Within r2SCAN+D3(BJ), trigonal PtNb2S4Se2 in P3m1 (remark: without LO-TO splitting) is found to have a highest optical phonon frequency at Γ of 387 cm⁻¹.

rhombohedral GeSi11C2 in R3m was studied in r2SCAN meta-GGA (remark: without LO-TO splitting), where its highest optical phonon frequency at Γ equals 738 cm⁻¹.

Within r2SCAN meta-GGA, triclinic CsSiS3 in P-1 (-0.75% uniaxial deformation along [100]) (remark: without LO-TO splitting) is found to have a highest optical phonon frequency at Γ of 560 cm⁻¹.

Within r2SCAN meta-GGA, Rb3SeO4H in P-43m (on the lattice of Cs3SeO4H) (remark: without LO-TO splitting) is found to have a highest optical phonon frequency at Γ of 824 cm⁻¹.

Within r2SCAN meta-GGA, MnPd5 in P4/mmm (remark: not the ground state; without LO-TO splitting) is found to have a highest optical phonon frequency at Γ of 241 cm⁻¹.

orthorhombic VNbTa2S8 in Pmm2 was studied in rVV10 (remark: without LO-TO splitting), where its highest optical phonon frequency at Γ equals 382 cm⁻¹.

Within EAM (force field), tetragonal AgAu6 in P4/mmm (remark: without LO-TO splitting) is found to have a highest optical phonon frequency at Γ of 153 cm⁻¹.

Within vdW-DF-cx, monoclinic PdGeTe4 in P2/m (remark: without LO-TO splitting) is found to have a highest optical phonon frequency at Γ of 176 cm⁻¹.

CoPt2NiSi2 in R3m (-0.75% biaxial strain in the (0001) plane) was studied in r2SCAN meta-GGA (remark: without LO-TO splitting), where its highest optical phonon frequency at Γ equals 402 cm⁻¹.

Within r2SCAN meta-GGA, Bi2AsN in P4/mmm (remark: without LO-TO splitting) is found to have a highest optical phonon frequency at Γ of 132 cm⁻¹.

TlGa4AlSb6 in P3m1 was studied in r2SCAN meta-GGA (remark: without LO-TO splitting), where its highest optical phonon frequency at Γ equals 321 cm⁻¹.

rhombohedral GaIn3S3Se3 in R3 was studied in DFT-LDA (remark: without LO-TO splitting), where its highest optical phonon frequency at Γ equals 292 cm⁻¹.